DFT results

P-62m CaP(10-10) on F-43m AlP(110) by r²SCAN+rVV10 with HSE06 band edges -> valence offset (film less substrate) 1.45 eV, conduction offset (film less substrate) 0.214 eV
P63/mmc Hf(10-10) on Pmn21 Cu2CdSiSe4(010), fit 4 by r²SCAN+rVV10 with HSE06 band edges (remark: this method failed a lab check: a barrier's change between two metals on one substrate) -> electron barrier 0.471 eV, hole barrier 1.10 eV
Xe (111) grown on KErTe2 (0001) by r²SCAN+rVV10 with HSE06 band edges (remark: 4f levels left out) -> valence offset (film less substrate) -6.02 eV, conduction offset (film less substrate) -0.699 eV
TaIrTe4 (001) on a Mo2N (100) substrate by r²SCAN+rVV10 -> work of separation 1.14 J/m², shortest distance across 2.72 Å, contact potential 0.607 eV
LiTl (100) on a Nb3Te4 (10-10) substrate by r²SCAN+rVV10 -> work of separation 1.11 J/m², shortest distance across 2.59 Å
ThSe (100) deposited on PbSe (100) by r²SCAN+rVV10 with HSE06 band edges (remark: this method failed a lab check: a barrier's change between two metals on one substrate) -> hole barrier 1.16 eV
YScO3 (100) on a cubic LaAlO3 (110) substrate by r²SCAN+rVV10 -> work of separation 3.23 J/m², shortest distance across 1.93 Å, interface dipole -0.476 eV
Bi2GeTe4 (0001) on a CuAlTe2 (110) substrate by r²SCAN+rVV10 -> work of separation 0.158 J/m², shortest distance across 3.07 Å, interface dipole -0.372 eV